DFT results

PdPt2Zn3 (P4/mmm); r2SCAN meta-GGA; electrons per atom (filled shells, Pd 4d) 9.6; band centre from the Fermi level (filled shells, Pd 4d) -3.19 eV; electrons per atom (filled shells, Pt 5d) 9.3; band centre from the Fermi level (filled shells, Pt 5d) -3.46 eV; electrons per atom (filled shells, Zn 3d) 10; band centre from the Fermi level (filled shells, Zn 3d) -7.44 eV
tetragonal Mg2IrAu (#123); r2SCAN meta-GGA; colour CIELAB (L*) 85; colour CIELAB (a*) 3; colour CIELAB (b*) 11; colour CIELAB (C*) 12